Within DFT-HSE06, a near-interface V_Si for SiO2 on polar-face 4H-SiC (model 3) (0.6 Å into the 4H-SiC from interface 1, the Si face, (0001), of 4H-SiC against SiO2, at a site bonded to 3 C + 1 O) (remark: one site in one model; the defect moves or rebonds away from this site; includes a wider rearrangement of the stack; this method missed its lab check) is found to have a (0/-2) charge transition level above the VBM of 4H-SiC of 2.27 eV, a thermodynamic charge-transition level ε(0/-2) below the conduction-band minimum of 4H-SiC of 0.86 eV, an E(0/-2) − E_V, with E_V of amorphous SiO2 of 4.79 eV and a thermodynamic transition level (0/-2), energy below the conduction band minimum of amorphous SiO2 of 2.68 eV.